{"compound": "AsS₂", "space_group": "P2₁, no. 4", "method": "HSEsol", "theoretical direct band gap [eV]": 1.794}
{"compound": "C6H8O4", "space_group": "P1", "system": "at 1 GPa", "method": "LDA", "theoretical direct band gap [eV]": 3.186}
{"compound": "C₈H₇BrO₂", "space_group": "P1̄, no. 2", "system": "at 6 GPa", "method": "DSH", "theoretical direct band gap [eV]": 4.051}
{"compound": "AgCaSb", "space_group": "Pnma, no. 62", "system": "+1.5% biaxial strain in the (001) plane", "method": "ωB97X", "theoretical direct band gap [eV]": 4.671, "median optical transition energy [eV]": 7.422}
{"compound": "Al₂Ga₂NP₃", "space_group": "Cm, no. 8", "method": "HSE06", "theoretical direct band gap [eV]": 1.179}
{"compound": "In7AlN8", "space_group": "Cm", "system": "at 8 GPa", "method": "mBJ", "theoretical direct band gap [eV]": 1.192}
{"compound": "MgSc2SiO6", "space_group": "R-3", "method": "evGW0@r²SCAN", "theoretical direct band gap [eV]": 7.771}
{"compound": "K2NbVS4", "space_group": "P-6m2", "method": "LDA (VWN)", "theoretical direct band gap [eV]": 0.435}